Simulation summary

GaKSi2Te6 in I4/mcm, tetragonal was studied in DFT-PBEsol, where its net spin moment equals 0.00 μ_B/atom.

Within r²SCAN+rVV10, SnBaF4 in P4/nmm, tetragonal is found to have a net spin moment of 0.00 μ_B/atom.

Within DFT-r2SCAN, SnNi4Sb12 in Im-3, cubic is found to have a net spin moment of 0.00 μ_B/atom.

Mn11IrSe12 in C2/m was studied in r²SCANh, where its net spin moment equals 0.17 μ_B/atom.

Within HSEsol, GaMg8Ag15Si8Se32 in P-4, tetragonal is found to have a net spin moment of 0.00 μ_B/atom.

Within DFT-r2SCAN, Ti3RhSe6 in R-3, rhombohedral is found to have a net spin moment of 0.00 μ_B/atom.

Within r²SCAN+U, PtMoO4 in P21/c is found to have a net spin moment of 0.00 μ_B/atom.

PaInSr2O6 in P21/c, monoclinic was studied in DFT-r2SCAN, where its net spin moment equals 0.00 μ_B/atom.

Within DFT-r2SCAN, AgPtW in P4/nmm, tetragonal is found to have a net spin moment of 0.00 μ_B/atom.

Within r²SCANh, Ti5Cu2O11 in P-1, triclinic is found to have a net spin moment of 0.00 μ_B/atom.

Within DFT-r2SCAN, CoThC2 in Amm2, orthorhombic is found to have a net spin moment of 0.00 μ_B/atom.

NbK2O3F in I4mm, tetragonal was studied in DFT-HSE06, where its net spin moment equals 0.00 μ_B/atom.

Within DFT-r2SCAN, Sn2CuNi11Te2Se2 in P4mm, tetragonal (remark: the magnetic order is undecided) is found to have a net spin moment of 0.06 μ_B/atom.

Within r²SCANh, PbBi3Ge5O18As in P1, triclinic is found to have a net spin moment of 0.00 μ_B/atom.

Within DFT-r2SCAN, ScBe2CuO4 in P-3m1, trigonal is found to have a net spin moment of 0.00 μ_B/atom.

Within DFT-r2SCAN, Hf2B2O7 in Pnma, orthorhombic is found to have a net spin moment of 0.00 μ_B/atom.

Within r²SCAN+rVV10, Hg4MgSeS4 in P1, triclinic is found to have a net spin moment of 0.00 μ_B/atom.

Within DFT-r2SCAN, ZrTa2Tl in P4/nmm is found to have a net spin moment of 0.00 μ_B/atom.

Rh2KSb2 in P4/nmm, tetragonal was studied in r²SCAN+rVV10 (remark: the magnetic order is undecided), where its net spin moment equals 0.04 μ_B/atom.

HoGeTe3 in R-3 was studied in r²SCAN+rVV10 (remark: 4f moments left out), where its net spin moment equals 0.00 μ_B/atom.

Within DFT-HSE06, orthorhombic WP is found to have a net spin moment of 0.00 μ_B/atom.

V4MgO10 in P-1, triclinic was studied in r²SCAN+U (remark: the magnetic order is undecided), where its net spin moment equals 0.13 μ_B/atom.

Al4Zn2Co in Cmcm, orthorhombic was studied in DFT-r2SCAN, where its net spin moment equals 0.00 μ_B/atom.

Within DFT-r2SCAN, LaBiAl2O6 in Cmc21 is found to have a net spin moment of 0.00 μ_B/atom.

Al2NaKSi2Te2Se6 in P1, triclinic was studied in r²SCAN+rVV10, where its net spin moment equals 0.00 μ_B/atom.

Within r²SCAN+rVV10, Th3GaIn2CsTe3 in Cm, monoclinic is found to have a net spin moment of 0.00 μ_B/atom.

Rb4PbSnGe2 in I-4 was studied in r²SCAN+rVV10, where its net spin moment equals 0.00 μ_B/atom.

CsCuAl2Te4 in Ima2 was studied in r²SCAN+rVV10, where its net spin moment equals 0.00 μ_B/atom.

Within DFT-r2SCAN, Co24Pt5 in I-43m is found to have a net spin moment of 1.61 μ_B/atom.

Sc5Te7 in P21/m was studied in r²SCAN+rVV10, where its net spin moment equals 0.00 μ_B/atom.

Na2RaBa2HgAs2S2 in P-3m1 was studied in DFT-r2SCAN, where its net spin moment equals 0.00 μ_B/atom.

Within DFT-r2SCAN, LiYMgB2N4 in P2/m is found to have a net spin moment of 0.00 μ_B/atom.